Calculated properties

Task: estimate the DFT-PBE result for germanium substituting for antimony in Al1 As2 In2 Sb1 (P3m1) (sublattice concentration 1/4) (remark: doubtful: the moment doesn't fit the electron count, so bands are partly filled on this k-mesh).
Answer: total magnetization of the cell 0.625 μB and largest single-site spin moment (m_max) 0.163 μB

Q: What does mBJ give for nitrogen substituting for oxygen (next to 1 Ti) in Mo1 O10 Ti1 V2 (P4) (sublattice concentration 1/20) (remark: doubtful: the moment doesn't fit the electron count, so bands are partly filled on this k-mesh)?
A: The total magnetization of the cell is 1.748 μB and the largest single-site spin moment (m_max) is 1.168 μB.

Q: What does DFT (LDA) give for a neutral Zn-on-Se antisite (next to 1 Mg and 3 Zn) in Cd3MgZn2S4Se2 (P3m1) (36-atom cell) (remark: doubtful)?
A: The total magnetization of the cell is 0.443 μB and the largest single-site spin moment (m_max) is 0.051 μB.

Task: estimate the SCAN result for antimony substituting for selenium (site 2 of 3) in ordered MoS0.5Se1.5 (P3m1) (sublattice concentration 1/12) (remark: doubtful).
Answer: total magnetization of the cell 0.365 μB and largest single-site spin moment (m_max) 0.058 μB